C$_{24}$H$_{30}$N$_{8}$NiO$_{12}$ (P$\bar{1}$) / r2SCAN+rVV10 / spontaneous magnetization 0.035 T / spin polarization ratio at the Fermi level 81 %
BaFeAsO (P4/nmm) / DFT (r2SCAN) / total magnetic moment per atom 0.08 μB per atom
PdSnTe (P213) / hybrid DFT (HSE06) / calculated electronic band gap E$_{g}$ with SOC included 0.00 eV
Ba2In3Ge (Pmm2) / DFT (r2SCAN) / position of the reflectivity dip 520 nm / reflectance at the dip minimum 39 %